DFT results

| formula | space group | case | method | remark | result |
|---|---|---|---|---|---|
| ruthenium (0001) bearing a complete H adlayer in the fcc positions | - | N atom (bonded to 2 H, and to 2 Ru of the surface) of intact adsorbed NH2, surface coverage 0.99 nm⁻² | r²SCAN ΔSCF on r²SCAN+rVV10 geometries | at best metastable, as a reacted form is lower; a bond of the surface opens | N 1s XPS peak position on a Fermi-referenced binding-energy scale calibrated with one measured line 398.11 eV |
| AlMe3 adsorbed on bare NiSi(010), in the setting Pnma, whose b is the shortest axis | - | molecular adsorption, coverage 0.89 nm⁻² | r²SCAN+rVV10 | not checked against measurements; the thin slab distorts; the surface is metastable, as it has a lower form; at best metastable, as a reacted form is lower in r2SCAN+rVV10 | binding energy relative to ½ Al2Me6(g) (negative = more stable than the free dimer) -0.73 eV |
| electron-impact dissociative attachment of SbOBr3 gas forming SbOBr2 and Br⁻ | - | - | ωB97M-V//ωB97X-D3(BJ) | not checked against measurements | thermochemical reaction threshold ΔE(0 K) -1.21 eV |
| amorphous SiO2 with 4.1 OH/nm² | - | bis(acetylacetonato)dicarbonylruthenium adsorbed on a full inhibitor layer of bis(dimethylamino)dimethylsilane (bound by SiMe2(NMe2)2 + H* → SiC4H12N* + C2H7N; 2.1 per nm²), supercell area of 1.45 nm² | transition-state theory on optB88-vdW//r²SCAN+rVV10 | not checked against measurements; one patch of a glass that a learned potential made; the slab has a lower form; with estimated vibrations | molecular desorption activation energy from the local Arrhenius slope at 250 °C 0.99 eV; log10 k_des (k_des in s⁻¹) for desorption of the intact molecule at 150 °C 6.9; log10 k_des (k_des in s⁻¹) for desorption of the intact molecule at 250 °C 9.2; log10 k_des (k_des in s⁻¹) for desorption of the intact molecule at 350 °C 10.7 |
| polar orthorhombic Hf0.5Zr0.5O2 (space group Pca2_1) with 3.12% of the cations replaced by Gd and 3.12% by Ta | - | zero stress, one Hf15Zr15GdTaO64 special quasirandom structure (SQS) | HSE06 | not checked against measurements | lattice parameter a 5.264 Å; lattice constant b 5.054 Å; unit-cell parameter c 5.081 Å |
| Si–Ge bond cleavage in SiH3-GeH3 (a cluster model of SiGe) by F⁻ in aqueous solution | - | with 3 extra explicit water molecules and 1 M etchant, via an associative route | r²SCAN-D4/SMD//B3LYP-D4 | this method missed its lab check; the change with temperature is unreliable; ωB97M-V's barriers for Ge and SiGe are far above those from measured etch rates | log10 of the Eyring rate constant per bond (s⁻¹) at 80 °C and 1 M etchant 1.6 |
| Hf0.25Zr0.75O2 (Pca2₁) | - | unstressed, one Zr24Hf8O64 SQS, uniform polarization inversion, polar → tetragonal → reversed polar | HSE06 on r²SCAN+rVV10 geometries | not checked against measurements | polarization switching barrier 49.8 meV per formula unit |
| w-ZnO:Mg with Mg at 50% of cation sites | - | (0001)-oriented film at -1% biaxial strain, single Zn24Mg24O48 special quasirandom structure | LDA | not checked against measurements | lattice parameter a 3.183 Å; unit-cell parameter c 5.150 Å |
| monoclinic hafnia | P21/c | complex formed by a N substitutional on O and a H interstitial, O site surrounded by 3 Hf atoms averaging 2.08 Å away, m_tot(q = +3) = 1 μB, m_tot(q = +2) = 0 μB, q = +3 not in its ground-state configuration | r2SCAN | it has rearranged away from the named sites; one charge is never the lowest (negative U); the pair isn't bound at some charges; one charge would lose its carrier to a band; from an extrapolated curve; such values missed their lab check | ΔE_rel at q = +3, initial geometry q = +2 0.92 eV; HR factor, q = +3, starting at the q = +2 geometry 22 |
| the gas-phase ion-pair formation e⁻ + SbH2Ph → SbHPh⁺ + H⁻ + e⁻ | - | - | ωB97M-V//ωB97X-D3(BJ) | not checked against measurements | thermochemical reaction threshold ΔE(0 K) 9.39 eV |
| nitrogen substituting for oxygen in amorphous indium gallium zinc oxide (In:Ga:Zn = 2:3:1) | - | O site, d(Ga–O) = 1.84, 1.85 Å and d(In–O) = 2.16 Å in the defect-free cell | r2SCAN | a learned potential made the glass; not checked against measurements, and a related check on crystals missed; a single hole may be bound too weakly; one site in one model | transition level ε(0/−) measured down from the CBM 0.68 eV; transition level ε(0/−) measured from the VBM 0.93 eV |
| a-In–Ga–Zn–O with cation ratio In:Ga:Zn = 10:1:1 | - | In atom (bonded to 5 O; 3.08 Å from the defect) at interstitial H (charge -1; as a hydroxyl; nearest metals Ga at 2.4 Å, In at 2.8 Å, In at 3.0 Å, In at 3.1 Å and In at 3.1 Å) | HSE06 on r²SCAN geometries | such values missed their lab check, which had only other elements; a learned potential made the glass; metals trap two of the electrons, and in HSE06 such forms are almost never as stable as charge +1; includes a lasting rearrangement of the glass | C_Q(¹¹⁵In) 145 MHz |
| Si(100)-(2×1):H surface (one H per dimer atom) after substitution of F for H at 1.7 sites/nm² | - | recoil ejection of F from the surface, outward normal impulse on an outermost fluorine atom bound to 1 surface silicon atom, recoil energy 6.778 eV, one trajectory in a 1.18 nm² simulation cell at 0 K | r²SCAN molecular dynamics | - | increase in potential energy at t = 6.78 fs 1.53 eV; increase in potential energy at t = 14.87 fs 3.17 eV; increase in potential energy at t = 23.87 fs 4.25 eV; increase in potential energy at t = 35.87 fs 5.09 eV; increase in potential energy at t = 49.37 fs 5.54 eV |
| 4H-silicon carbide | - | Co substitutional on Si, at the h site of Si, total magnetic moment 4 μ_B for q = -1 and 3 μ_B for q = -2 | r2SCAN | the spin is unsure; such barriers missed their lab check, and real ones can be far lower | classical electron-capture energy barrier from the crossing of the configuration-coordinate curves, initial charge -1 0.66 eV; Marcus barrier height for electron trapping at the defect with charge -1 0.62 eV; classical activation energy for hole capture at charge -2, from the CC diagram 2.42 eV; Marcus-theory energy barrier to hole capture, initial charge -2 2.34 eV |
| w-ZnO:Mg with Mg at 66.7% of cation sites | - | (0001) film, +1% biaxial strain, one Mg32Zn16O48 SQS, lowest-barrier unconstrained switching path found, 48 f.u. | r²SCAN+rVV10 | not checked against measurements | polarization switching barrier 53.0 meV per formula unit |
| am-Ga2O3 | - | O atom (bonded to 3 Ga; 3.05 Å from the defect) at interstitial H (charge -1; as H on metal; nearest metals Ga at 1.5 Å, Ga at 2.9 Å, Ga at 2.9 Å, Ga at 3.0 Å and Ga at 3.3 Å) | r2SCAN | not checked against measurements; a learned potential made the glass; usually not the lowest form at this charge; without the cell's charged background, about 0.2 eV higher per unit of positive charge; with the core hole its sign may differ | O 1s XPS binding energy shift (initial-state approximation) referenced to the mean of all O sites in the defect-free film 0.27 eV; initial-state O 1s core-level binding energy shift relative to the same atom in the defect-free structure -0.03 eV |